First-principles data

Crystal	Symmetry	Method	Result
Ti4AlGe7	I-4m2, #119	DFT-r2SCAN	mean Bader basin volume (Ti) 10.8 Å³; mean Bader basin volume (Al) 10.5 Å³; mean Bader basin volume (Ge) 19.6 Å³
LiSr2MnH6	Fm-3m, #225	DFT-r2SCAN	nearest neighbours (Mn–H) 1.74 Å; nearest neighbours (Li–H) 2.00 Å; nearest neighbours (Sr–H) 2.65 Å
LiSrMoF6	P312	r2SCAN+U	mean spins with what they induce (Mo) 3 μB
Mg2Ni5CuB2	P4/mbm, #127	DFT-r2SCAN	elastic constant (C11) 207 GPa; elastic constant (C12) 141 GPa; elastic constant (C13) 139 GPa; elastic constant (C33) 262 GPa; elastic constant (C44) 119 GPa; elastic constant (C66) 72.9 GPa